Calculated properties

compound, symmetry, system, method, remark, result
amorphous oxide with a metal composition of In:Ga:Zn = 3:1:1, -, "O atom (bonded to 2 In and 1 Ga; to 3 In and 1 Ga without the defect; 3.41 Å from the defect) at an O vacancy holding one H (charge -1; as H on metal; the missing O was bonded to 4 In; nearest metals In at 2.2 Å, In at 2.3 Å, In at 2.5 Å, In at 2.6 Å and Ga at 3.5 Å)", LAK on r²SCAN geometries, "such values missed their lab check; a learned potential made the glass; it may ionize in a larger cell; metals trap two of the electrons, and in HSE06 such forms are almost never as stable as charge +1", C_Q (e²qQ/h) of ¹⁷O 3.04 MHz
oxidation of the Si–H bond in the SiGe cluster model SiH(GeH₃)₂–H by H₂SO₅ in aqueous solution, -, "3 further explicit waters, etchant at 1 mol/L, its parts already together, one-step oxidation", ωB97M-V/SMD//B3LYP-D4, "this method missed its lab check; B3LYP-D4 and ωB97M-V disagree, so the saddle may be misplaced; probably too high, as this functional overestimates saddles with a long O-O bond", "electronic part (gas phase) of the Gibbs activation barrier at 25 °C 119.9 kJ mol⁻¹; solvation part of ΔG_act (continuum model, T = 25 °C) -20.6 kJ mol⁻¹; zero-point energy contribution to the Gibbs free energy of activation at 25 °C -8.7 kJ mol⁻¹; thermal enthalpy correction to ΔG‡ (excluding ZPE) at 25 °C 2.9 kJ mol⁻¹; entropy term (-TΔS) of the free energy barrier at 25 °C 45.9 kJ mol⁻¹"
gallium arsenide, -, "complex of interstitial H and O at the As position, net spin 0 μB at charge +2 and 1 μB at charge +1", HISS, one charge is never the lowest (negative U); this method missed its lab check, (+2/+1) double donor level above the valence band 0.75 eV; (+2/+1) double donor level below the conduction band 0.97 eV
amorphous oxide with a metal composition of In:Ga:Zn = 5:1:6, -, "O atom (bonded to 3 In and 1 Zn; 2.66 Å from the defect) at an O vacancy with one H 3.2 Å away (charge -1; as H on metal; the missing O was bonded to 1 In, 1 Ga and 1 Zn; the metals nearest to the vacant site are In at 1.7 Å, In at 2.0 Å, In at 2.3 Å, Zn at 2.3 Å and Zn at 3.7 Å)", r²SCAN, "such values missed their lab check; a learned potential made the glass; the structure isn't a minimum in HSE06; metals trap two of the electrons, and in HSE06 such forms are almost never as stable as charge +1", C_Q (e²qQ/h) of ¹⁷O 2.61 MHz; η_Q 0.72
Si–N bond-breaking reaction between H₃PO₄ and Si(NH₂)₂(OH)-NHSiH₃ (silicon nitride in the cluster approximation) under aqueous conditions, -, "6 further explicit waters, etchant at 1 mol/L, associative path", LC-ωPBE-D3(BJ)/SMD//B3LYP-D4, "this method missed its lab check; the change with temperature is unreliable; probably overstates the barrier, as another protonated group would leave first; another path, with a much lower barrier, may be taken instead; ωB97M-V's Si-N barriers are far below those from measured etch rates", "log₁₀(k_TST/s⁻¹) per bond (80 °C, [etchant] = 1 M) 6.5; log₁₀(k_TST/s⁻¹) per bond (160 °C, [etchant] = 1 M) 7.9"
the gas-phase ligand exchange SnCl2 + SiF4 → SnClF + SiClF3, -, -, PW6B95-D3(BJ)//ωB97X-D3(BJ), not checked against measurements, enthalpy of the singlet transition state for step 1 of 2 relative to the separated reactants at 298 K 48.0 kJ mol⁻¹
non-crystalline In-Zn oxide of metal composition In:Zn = 5:1, -, "In atom (with a share of the trapped electrons; neighbours O at 2.10, 2.25, 2.25, 2.44 and 2.44 Å; nearest metal In at 2.78 Å; 3.85 Å from the defect) at interstitial H (charge -1; as a hydroxyl; nearest metals In at 2.7 Å, In at 2.7 Å, In at 2.9 Å, In at 3.3 Å and In at 3.3 Å)", HSE06 ΔSCF on r²SCAN geometries, "not checked against measurements; a learned potential made the glass; metals trap two of the electrons, and in HSE06 such forms are almost never as stable as charge +1; includes a lasting rearrangement of the glass; without the cell's charged background, about 0.2 eV higher per unit of positive charge", In 3d binding energy relative to the average for indium in the defect-free film -0.16 eV
amorphous oxide with a metal composition of In:Ga:Zn = 1:1:2, -, "Zn atom (bonded to 4 O; 3.10 Å from the defect) at an O vacancy with one H 4.8 Å away (charge -1; as H on metal; the missing O was bonded to 1 In and 2 Zn; the metals nearest to the vacant site are In at 1.4 Å, Zn at 2.0 Å, Zn at 2.5 Å, Zn at 3.1 Å and Zn at 3.3 Å)", r²SCAN, "not checked against measurements; a learned potential made the glass; metals trap two of the electrons, and in HSE06 such forms are almost never as stable as charge +1; without the cell's charged background, about 0.2 eV higher per unit of positive charge; with the core hole its sign may differ", initial-state contribution to the Zn 1s binding energy shift from the average over Zn atoms in the defect-free film 0.24 eV; initial-state Zn 1s core-level shift (CLS) from the same atom's binding energy in the pristine structure 0.10 eV
cubic boron nitride, -, "interstitial Mg, neutral", r²SCAN + T-matrix, not checked against measurements, lowest phonon scattering resonance frequency (sharp or broad) from phase-shift analysis 7.1 THz
"TiN(111), with a full layer of NH in the places of the next N", -, "surface Ti atom (bonded to 3 N, and to 2 Cl of the adsorbate; 1.0 Å above the adsorbate-free surface's top heavy atom) beside reacted Cl2 (split into 2 × Cl (on Ti)), coverage 1.08 per nm²", PBEsol ΔSCF on r²SCAN+rVV10 geometries, "its lab check passed, but had no case like this; an idealized termination; its calibration, in a metal, may not carry over; other products may be lower", "Ti 2p3/2 binding energy (referenced to the Fermi level, calibrated to one measured line) 455.67 eV"
cadmium telluride, -, "W at the Cd position, in its lowest form at each charge", r²SCAN, not checked against measurements, "(+2/+1) double donor level above the valence band 0.67 eV; pressure coefficient of ε(+2/+1) − E_V -58 meV/GPa; pressure coefficient of the (+2/+1) transition level relative to the conduction band, as depth below the CBM 138 meV/GPa"
non-crystalline In-Zn oxide of metal composition In:Zn = 1:3, -, "Zn atom (neighbours O at 1.84, 1.84 and 1.89 Å; nearest metal Zn at 2.90 Å; 2.14 Å from the defect) at an O vacancy (charge +2; the missing O was bonded to 2 In and 2 Zn; nearest metals Zn at 2.1 Å, Zn at 2.5 Å, In at 2.5 Å, Zn at 2.9 Å and In at 2.9 Å)", r²SCAN, such values missed their lab check; a learned potential made the glass; includes a lasting rearrangement of the glass, nuclear quadrupole coupling constant C_Q of ⁶⁷Zn 61.6 MHz; η_Q 0.16
Si dangling bond (backed by three Si) with N in place of the Si near the interface of SiO2 on Si0.75Ge0.25(001) strained to Si, -, 0.8 Å into the Si0.75Ge0.25 from interface 2, HSE, one site in one model; not checked against measurements, passivation reaction energy (negative if exothermic) exchanging atoms with N2 molecules and Si (Fermi level at mid-gap of Si0.75Ge0.25) -0.25 eV
diffusion of the pair of substitutional S and a vacancy on Sc sites in bulk L12 Al3Sc, -, -, RPBE, not checked against measurements; a path might leave an antisite behind; may depend on the cell's width, activation barrier for migration 2.70 eV
monoclinic HfO₂(1̄11) hydroxylated to 2.3 bridged and 2.3 terminal OH groups/nm², -, "I atom (bonded to Si, and to Hf of the surface) of intact adsorbed SiI4, coverage 0.76 per nm²", PBEsol ΔSCF on r²SCAN+rVV10 geometries, "not checked against measurements; partly dissociated, with a bond stretched by over 18%; at best metastable, as a reacted form is lower", chemical shift ΔE_b of the iodine 3d5/2 binding energy relative to iodine bonded to silicon in SiI₄ vapour -1.69 eV
non-crystalline In-Ga oxide of metal composition In:Ga = 3:1, -, "11 non-hydroxyl O atoms (those within 4 Å of the defect) at interstitial H (charge -1; as a hydroxyl; nearest metals Ga at 2.4 Å, In at 2.6 Å, In at 2.7 Å, In at 2.8 Å and In at 2.9 Å)", r²SCAN, "not checked against measurements; a learned potential made the glass; metals trap two of the electrons, and in HSE06 such forms are almost never as stable as charge +1; includes a lasting rearrangement of the glass; without the cell's charged background, about 0.2 eV higher per unit of positive charge", "mean O 1s ΔBE (initial state, same atoms, defective minus defect-free) 0.13 eV"
titanium carbide, Fm3̄m, S trapped at a vacancy of Ti, PBEsol on rescaled r²SCAN geometries, "not checked against measurements; the lowest interstitial has a host atom off its site, which may take a high barrier to reach; in the undisturbed crystal it would dissolve less, bind to vacancies much more strongly and perhaps move faster; the lone vacancy reconstructs, with host C displaced off the lattice sites", common logarithm of the vacancy content per matrix atom that puts half of the S in S–vacancy complexes at 100 °C -44.1; common logarithm of the vacancy content per matrix atom that puts half of the S in S–vacancy complexes at 400 °C -24.1; common logarithm of the vacancy content per matrix atom that puts half of the S in S–vacancy complexes at 800 °C -14.8
"SH,H-co-terminated Ge(100)-(2×1), one SH and one H per dimer, with same-side placement of every SH in the row", -, "etch step (*Ge)2(*GeH)Ge(SH) + HF(g) + HF(g) → (*Ge)2GeF(SH) + *GeH2 + HF(g) (HF breaking the Ge-Ge dimer bond, with a second HF as the proton's relay), at a site where one Ge atom starts bonded to S at 2.26, Ge at 2.45, Ge at 2.46, Ge at 2.50 Å, 1.28 nm² cell", HSE06-D3(BJ)//r²SCAN+rVV10, not checked against measurements, "ΔE_co-ads of the two molecules prior to reaction (negative means binding) -0.86 eV; reaction energy at infinite separation of both reactants and products -0.20 eV; final-state energy before desorption, relative to the separated reactants -0.65 eV; desorption energy of the product molecule 0.45 eV"
CO₂ on Al-terminated NiAl(100), -, -, detailed balance with unit sticking on optB88-vdW//rev-vdW-DF2, the same calculation in rev-vdW-DF2 missed its lab check on binding energies, log10 k_des(200 °C) in s⁻¹ -6.8; log10 k_des(300 °C) in s⁻¹ -2.8; log10 k_des(400 °C) in s⁻¹ 0.1
a single P adatom on Mo(100), -, -, GGA-PBEsol, -, "minimum adatom–Mo distance in the ground-state adsorption geometry 2.45 Å; perpendicular height over the clean surface's highest atom, in the most favorable site 1.10 Å; Bader charge at the most stable site -0.90 e; absolute value of the Hirshfeld-projected spin moment on the adatom, most stable site 0.00 μB"
"SrTiO₃ (perovskite, 8 f.u. cell, 6 Ca in place of Sr, 6 Zr in place of Ti)", -, "one quasi-random cell, stress-free, space group P1, pseudocubic axes a ≤ b ≤ c", LDA, "not checked against measurements; the perovskite cell's tilts and polarity may come from its cation order; the cell is polar, so this may be a frozen ferroelectric's response; omits the quantum motion that keeps real SrTiO3 non-polar; includes local shifts around the defects", formal-charge ionic polarization 8.1 μC/cm2
antipolar orthorhombic Pbca HfO₂ with cation fractions of 3.12% lanthanum and 3.12% phosphorus, -, "stress-free, one quasi-random Hf30LaPO64 cell", GGA-PBEsol, not checked against measurements, shortest cell edge in the pseudocubic setting 5.010 Å; second-longest pseudocubic lattice parameter 5.085 Å; largest pseudocubic lattice parameter 5.246 Å
gaseous BMe2I, -, name: iododimethylborane, G0W0@ωB97X-D3(BJ)//ωB97X-D3(BJ), not checked against measurements, "ionization energy of occupied level 9, counted from the highest, degenerate levels grouped 21.0 eV; ionization energy of occupied level 10, counted from the highest, degenerate levels grouped 22.6 eV; ionization energy of occupied level 11, counted from the highest, degenerate levels grouped 23.5 eV"
reaction SiH₄* + I* → SiH₃* + HI* on Si-terminated NbSi₂(101̄2) precovered with 5.2 I per nm², -, 1.53 nm² cell, rev-vdW-DF2, "this method missed its lab check on clean surfaces' barriers; the layer rearranges into a higher form than its reference, and a lower one may exist; the barrier may be too high, as the path starts above the reactants' lowest state", E_act vs. separately adsorbed reactants 2.24 eV